Calculated properties

## InHf3N2 (space group P-6m2, hexagonal)
r²SCAN results
charge-current spin polarization P_j (majority spin positive): 0.00 %
minimum plasma frequency over all directions: 3.01 eV
plasma frequency maximized over polarization directions: 3.37 eV
resistivity–MFP product: 19.0 10⁻¹⁶ Ω m²
resistivity times electron mean free path along the axis where the product is smallest: 18.2 10⁻¹⁶ Ω m²
resistivity–mean free path product along the least favorable axis: 20.9 10⁻¹⁶ Ω m²

## Nb2AuAl3 (space group P63/mmc, hexagonal)
r²SCAN results
charge-current spin polarization P_j (majority spin positive): 0.00 %
minimum plasma frequency over all directions: 1.95 eV
plasma frequency maximized over polarization directions: 3.44 eV
resistivity–MFP product: 30.6 10⁻¹⁶ Ω m²
resistivity times electron mean free path along the axis where the product is smallest: 17.0 10⁻¹⁶ Ω m²
resistivity–mean free path product along the least favorable axis: 51.0 10⁻¹⁶ Ω m²

## B2 CoAl (space group Pm-3m, cubic)
r²SCAN results
charge-current spin polarization P_j (majority spin positive): 0.00 %
minimum plasma frequency over all directions: 4.28 eV
plasma frequency maximized over polarization directions: 4.28 eV
resistivity–MFP product: 19.5 10⁻¹⁶ Ω m²
resistivity times electron mean free path along the axis where the product is smallest: 19.5 10⁻¹⁶ Ω m²
resistivity–mean free path product along the least favorable axis: 19.5 10⁻¹⁶ Ω m²

## Y5Ir4Si10 (space group P4/mbm)
r²SCAN results
charge-current spin polarization P_j (majority spin positive): 0.00 %
minimum plasma frequency over all directions: 2.02 eV
plasma frequency maximized over polarization directions: 4.07 eV
resistivity–MFP product: 25.3 10⁻¹⁶ Ω m²
resistivity times electron mean free path along the axis where the product is smallest: 13.3 10⁻¹⁶ Ω m²
resistivity–mean free path product along the least favorable axis: 45.8 10⁻¹⁶ Ω m²

## ZrTi3N4 (space group Cmmm, orthorhombic)
r²SCAN results
charge-current spin polarization P_j (majority spin positive): 0.00 %
minimum plasma frequency over all directions: 7.01 eV
plasma frequency maximized over polarization directions: 7.14 eV
resistivity–MFP product: 7.0 10⁻¹⁶ Ω m²
resistivity times electron mean free path along the axis where the product is smallest: 6.9 10⁻¹⁶ Ω m²
resistivity–mean free path product along the least favorable axis: 7.2 10⁻¹⁶ Ω m²

## Nb3Ir (space group Pm-3n)
r²SCAN results
charge-current spin polarization P_j (majority spin positive): 0.00 %
minimum plasma frequency over all directions: 4.15 eV
plasma frequency maximized over polarization directions: 4.15 eV
resistivity–MFP product: 13.9 10⁻¹⁶ Ω m²
resistivity times electron mean free path along the axis where the product is smallest: 13.9 10⁻¹⁶ Ω m²
resistivity–mean free path product along the least favorable axis: 13.9 10⁻¹⁶ Ω m²

## orthorhombic MoGe2
r²SCAN+rVV10 results
charge-current spin polarization P_j (majority spin positive): 0.00 %
root-mean-square Fermi speed ⟨v_F²⟩^(1/2): 3.23 10⁵ m/s
minimum plasma frequency over all directions: 1.28 eV
resistivity–MFP product: 98.4 10⁻¹⁶ Ω m²
resistivity times electron mean free path along the axis where the product is smallest: 88.3 10⁻¹⁶ Ω m²
resistivity–mean free path product along the least favorable axis: 106.4 10⁻¹⁶ Ω m²

## LiHf3Se6 (space group P-3m1, trigonal)
r²SCAN+rVV10 results
charge-current spin polarization P_j (majority spin positive): 0.00 %
root-mean-square Fermi speed ⟨v_F²⟩^(1/2): 5.15 10⁵ m/s
minimum plasma frequency over all directions: 0.31 eV
resistivity–MFP product: 35.5 10⁻¹⁶ Ω m²
resistivity times electron mean free path along the axis where the product is smallest: 23.7 10⁻¹⁶ Ω m²
plasma frequency ω_p along a: 3.30 eV

## Sc4ON3 (space group Cmmm)
r²SCAN results
charge-current spin polarization P_j (majority spin positive): 0.00 %
minimum plasma frequency over all directions: 4.76 eV
plasma frequency maximized over polarization directions: 4.89 eV
resistivity–MFP product: 16.5 10⁻¹⁶ Ω m²
resistivity times electron mean free path along the axis where the product is smallest: 16.1 10⁻¹⁶ Ω m²
resistivity–mean free path product along the least favorable axis: 17.2 10⁻¹⁶ Ω m²

## YCo2Ga3 (space group Cmcm, orthorhombic)
r²SCAN results
charge-current spin polarization P_j (majority spin positive): 0.00 %
minimum plasma frequency over all directions: 2.63 eV
plasma frequency maximized over polarization directions: 2.83 eV
resistivity–MFP product: 20.3 10⁻¹⁶ Ω m²
resistivity times electron mean free path along the axis where the product is smallest: 17.6 10⁻¹⁶ Ω m²
resistivity–mean free path product along the least favorable axis: 24.4 10⁻¹⁶ Ω m²

## Sc3HfN4 (space group Cmmm, orthorhombic)
r²SCAN results
charge-current spin polarization P_j (majority spin positive): 0.00 %
minimum plasma frequency over all directions: 5.08 eV
plasma frequency maximized over polarization directions: 5.33 eV
resistivity–MFP product: 16.4 10⁻¹⁶ Ω m²
resistivity times electron mean free path along the axis where the product is smallest: 15.9 10⁻¹⁶ Ω m²
resistivity–mean free path product along the least favorable axis: 17.3 10⁻¹⁶ Ω m²

## InSn2S4 (space group Cmmm, orthorhombic)
r²SCAN+rVV10 results
charge-current spin polarization P_j (majority spin positive): 0.00 %
root-mean-square Fermi speed ⟨v_F²⟩^(1/2): 7.31 10⁵ m/s
minimum plasma frequency over all directions: 3.63 eV
resistivity–MFP product: 25.6 10⁻¹⁶ Ω m²
resistivity times electron mean free path along the axis where the product is smallest: 21.5 10⁻¹⁶ Ω m²
resistivity–mean free path product along the least favorable axis: 28.5 10⁻¹⁶ Ω m²